Formula	Case	Theory	Remark	Result
bare (0001) face of ruthenium	reaction [C5H14NSi]* + HfCp2Me2 → Me* + [C5H14NSi]Hf(C5H5)2Me* (HfCp2Me2 = bis(cyclopentadienyl)dimethylhafnium) at a full inhibitor layer of (dimethylamino)trimethylsilane (bound by SiMe3(NMe2) → SiC5H14N* + ½ H2; 1.9 per nm²), less one molecule per cell,, 1.57 nm² surface unit cell	rev-vdW-DF2//r²SCAN+rVV10	not checked against measurements	reaction energy to the adsorbed products, relative to the separated reactants -0.17 eV
bare Cu(111)	reaction HfCl4 → HfCl3* + Cl* at a full inhibitor layer of butanoic acid (bound by nPrCOOH → C4H7O2* + ½ H2; 6.1 per nm²), less one molecule per cell,, 1.48 nm² cell	r²SCAN+rVV10	not checked against measurements; the inhibitors move aside, over an unknown barrier; the top may be a constrained point on the way into the layer	E_TS − E(separated reactants) 0.17 eV; shift of the transition-state energy by the inhibitor, inhibited less uninhibited surface, each at its best site 1.28 eV
NH-covered TiN(111) with one group on every site that the next nitrogen layer would occupy	reaction N-H* + MoOCl4 → N-MoOCl3* + HCl, cell footprint 0.93 nm², gas pressure set to 10 Pa	transition-state theory on r²SCAN+rVV10	this method missed its lab check on sticking probabilities; crowded by its periodic images; its electronic state is in doubt; the adsorbed molecule is an ion; the path was followed in a higher electronic state; the saddle may be that of another motion	lg(r_net / s⁻¹) per site, competing pathways excluded, T = 150 °C -13.1; lg(r_net / s⁻¹) per site, competing pathways excluded, T = 250 °C -7.9; lg(r_net / s⁻¹) per site, competing pathways excluded, T = 350 °C -4.4; lg(r_net / s⁻¹) per site, competing pathways excluded, T = 450 °C -1.8
NH2/NH-terminated amorphous Si3N4 (4.3 NH2/nm², 4.3 NH/nm²)	reaction [C4H10O3Si]H* + MoCl5 → [C4H10O3Si]MoCl4* + HCl at a full inhibitor layer of butyltrihydroxysilane (bound by Si(nBu)(OH)3 + NH2* → SiC4H11O3* + NH3; 3.4 per nm²), 1.16 nm² surface unit cell	HSE06-D3(BJ)//r²SCAN+rVV10	not checked against measurements; from a constrained structure, not a true saddle; its edge-sharing tetrahedra may be unusually reactive; one patch of a glass that a learned potential made; the slab has a lower form	E_TS − E(separated reactants) 0.35 eV
tungsten (110) surface with an ordered (2×1) oxygen adlayer in three-fold hollows at half-monolayer coverage	reaction Hf(NMe2)4 → Hf(NMe2)3* + NMe2* (Hf(NMe2)4 = tetrakis(dimethylamido)hafnium) at a full inhibitor layer of (dimethylamino)trimethylsilane (bound by SiMe3(NMe2) → SiC3H9* + C2H6N*; 1.2 per nm²), 1.70 nm² surface unit cell	r²SCAN+rVV10	not checked against measurements	reaction energy to the adsorbed products, relative to the separated reactants -0.75 eV
amorphous Al2O3 surface bearing 7.2 OH groups per nm²	reaction [C8H17O3P]H* + MoO2Cl2 → [C8H17O3P]MoO2Cl* + HCl at a full inhibitor layer of octylphosphonic acid (bound by OctPO3H2 → OctPO3H2*; 4.5 per nm²), less one molecule per cell,, cell footprint 1.11 nm², gas pressure set to 10 Pa	transition-state theory on rev-vdW-DF2//r²SCAN+rVV10	not checked against measurements; a chelated product may be lower; from a constrained structure, not a true saddle; one patch of a glass that a learned potential made; the products lie above the transition state; the reference layer relaxed to a lower form; the slab has a lower form; with estimated vibrations	lg(r_net / s⁻¹) per site, competing pathways excluded, T = 250 °C -1.2; lg(r_net / s⁻¹) per site, competing pathways excluded, T = 400 °C -0.6; lg(r_net / s⁻¹) per site, competing pathways excluded, T = 550 °C -0.2
amorphous HfO2 with 6.7 OH per nm²	reaction O-H* + acetone → O-(acetone·H)*, 1.19 nm² cell	ωB97M-V//r²SCAN+rVV10	r2SCAN+rVV10 missed its lab check on barriers; a lower path may exist; one patch of a glass that a learned potential made	activation energy from the adsorbed state 1.23 eV; E_TS − E(separated reactants) 0.12 eV
H-terminated Si(110) (one H per top-layer Si atom)	reaction Si3H8 → SiH2(SiH3)* + SiH3* (opening one of the surface's Si-Si bonds), 1.25 nm² surface unit cell	r²SCAN+rVV10	this method missed its lab check on barriers	activation energy from the adsorbed state 3.03 eV; E_TS − E(separated reactants) 2.70 eV
α-cristobalite SiO2(101) with 4.9 Si-H per nm²	reaction Si-H* + Ru(PhEt)(Et-chd) → Si-Ru(PhEt)(Et-chd·H)* (Ru(PhEt)(Et-chd) = (1-ethyl-1,4-cyclohexadiene)(ethylbenzene)ruthenium), 1.63 nm² cell, gas at 10 Pa	transition-state theory on optB88-vdW//r²SCAN+rVV10	r2SCAN+rVV10 missed its lab check on sticking probabilities; a lower path may exist; with estimated vibrations	log10 k_fwd (k_fwd in s⁻¹, adsorbed reactant) at 250 °C -1.9
H-terminated Ge(100)-(2×1), one H per surface dimer atom	reaction Ge-H* + MoOCl4 → Ge-MoOCl3* + HCl, cell footprint 1.28 nm², gas pressure set to 10 Pa	transition-state theory on rev-vdW-DF2//r²SCAN+rVV10	this method missed its lab check on sticking probabilities; an electron probably moves on adsorption; the path was followed in a higher electronic state; with estimated vibrations	lg(r_net / s⁻¹) per site, competing pathways excluded, T = 150 °C -1.0; lg(r_net / s⁻¹) per site, competing pathways excluded, T = 250 °C -0.8; lg(r_net / s⁻¹) per site, competing pathways excluded, T = 350 °C -0.7; lg(r_net / s⁻¹) per site, competing pathways excluded, T = 450 °C -0.5
Si0.5Ge0.5(100) with Si-OH and Ge-H on every dimer, zigzagging between the two sides of the row	reaction O-H* + MoO2Cl2 → O-MoO2Cl* + HCl, 1.22 nm² surface unit cell	rev-vdW-DF2//r²SCAN+rVV10	not checked against measurements; one random arrangement of the alloy	reaction energy to the adsorbed products, relative to the separated reactants -0.46 eV; reaction energy from the separated reactants to the separated products -0.37 eV; E_des of the gaseous product 0.09 eV
amorphous MoO3 surface bearing 4.1 OH groups per square nanometer, a model of the native oxide on Mo metal	tricarbonyl(trimethylenemethane)ruthenium adsorbed on a full inhibitor layer of ethanol (bound by EtOH + OH* → C2H5O* + H2O; 3.4 per nm²), 1.46 nm² surface unit cell	rev-vdW-DF2//r²SCAN+rVV10	not checked against measurements; one patch of a glass that a learned potential made	molecular adsorption energy, E(surface + molecule) − E(surface) − E(molecule) -0.57 eV
(0001) surface of wurtzite CoO bearing 5.7 bridging OH groups per square nanometre, representing cobalt native oxide	reaction [C2H5O]* + Hf(NMe2)4 → NMe2* + [C2H5O]Hf(NMe2)3 (Hf(NMe2)4 = tetrakis(dimethylamido)hafnium) at a full inhibitor layer of ethanol (bound by EtOH + OH* → C2H5O* + H2O; 5.7 per nm²), less one molecule per cell,, cell footprint 1.40 nm², gas pressure set to 10 Pa	transition-state theory on optB88-vdW//r²SCAN+rVV10	not checked against measurements; from a constrained structure, not a true saddle; in the adsorbed product the ligand only bridges to the surface; other bonds change too; this method nearly closes the oxide's gap; with estimated vibrations	lg(r_net / s⁻¹) per site, competing pathways excluded, T = 150 °C -10.3; lg(r_net / s⁻¹) per site, competing pathways excluded, T = 250 °C -9.4; lg(r_net / s⁻¹) per site, competing pathways excluded, T = 350 °C -8.7